Simulation summary

HSE run on La3CuO6, (110) film, about 10 Å thick (on the ordered crystal's own axes), with S for the outermost O finished: theoretical band-gap energy = 1.45 eV
GGA-PBEsol run on Sr3In4Al2(010) slab in C2/m, No. 12, 7.3 Å film finished: theoretical band-gap energy = 0.00 eV